- PtIrHfMg in I-4m2: r2SCAN meta-GGA Vzz(Hf) -4.86 ×10²¹ V/m²
- strontium orthogermanate in Pna21, substitutional As impurity at the Ge site (As_Ge), Wyckoff site 4a, (x, y, z) = (0.02, 0.27, 0.65), atomic chemical potentials minimizing the defect formation energy: r²SCAN with HSE06 band edges formation energy for EF in the middle of the band gap -0.64 eV
- B-Nb2O5 in C2/c, Cl on O's site, site 8f at 0.11 0.45 0.97, in the growth that favours it most: r²SCAN with HSE06 band edges (remark: further charges may be stable) formation energy for EF in the middle of the band gap 0.02 eV
- Y2RhAu in P4/mmm, 197Au Mössbauer spectrum: r2SCAN meta-GGA QS(Au) 0.02 mm/s
- KV(HPO3)2 in Cmc21, at 300 K: r²SCAN+U percentage contribution of four-phonon processes to the scattering of heat-carrying phonons 29, percentage of κ_lat carried by phonon coherences 20
- KNiAl2(PO4)3·2H2O in C2/c, at a temperature of 300 K: r²SCAN+U phononic part of the thermal conductivity 1.9 W/m·K, lattice thermal conductivity without isotope scattering 1.9 W/m·K, phonon thermal diffusivity 0.83 mm²/s, anharmonic linewidth/frequency (heat-capacity-weighted, %) 2.7
- AuPtCaSb2 in P21/m: r2SCAN meta-GGA Vzz(Au) 3.03 ×10²¹ V/m², EFG asymmetry (Au) 0.26, absolute value of the nuclear quadrupole coupling constant of gold 40.1 MHz, maximum gold nuclear quadrupole resonance (NQR) frequency 20.3 MHz
- Bi2Au2KRb3 in Pm: r²SCAN+rVV10 Vzz(Au) -44.3 ×10²¹ V/m², EFG asymmetry (Au) 0.08
- VAuS2 in P63/mmc: r2SCAN meta-GGA abs(m_spin) on V (SOC) 0.78 μ_B
- P63mc InN(0001)A on R-3m RbHoS2(0001): r²SCAN+rVV10 with HSE06 band edges (remark: 4f levels left out) VBO (InN relative to RbHoS2) -1.23 eV, CBO (InN relative to RbHoS2) -3.70 eV
- rock-salt sodium iodide: SCAN bulk modulus B0 18 GPa [expt.: bulk modulus 15.1 GPa (rocksalt, 293 K)]
- Ca2Bi2Se5 in P-3m1, holes: r²SCAN with spin–orbit coupling (remark: The undoped crystal's own electrons and holes change the coefficient by 10 μV/K or more up to 10¹⁸ per cm³ at 600 K and up to 10¹⁹ at 900 K, and the second set's often at heavier doping and lower temperature too. Those values, of which some even have their sign reversed, hang on the gap, and on giving electrons and holes the same relaxation time. r2SCAN usually makes a gap too narrow. HSE06 gives these bands a gap of 0.72 eV) largest ratio of power factor to scattering time at 900 K 9.3 ×10¹⁰ W/(m K² s)